## Cl on O's site in amorphous InGaZnO4, Fermi level at the conduction band minimum, against ½Cl2 and ½O2
DD-PBE0 results
remark: a learned potential made the glass; not checked against measurements; some of its traps are shallow in r2SCAN, and may ionise in a larger cell
root-mean-square deviation of the formation energy from its site average, charge -1: 0.65 eV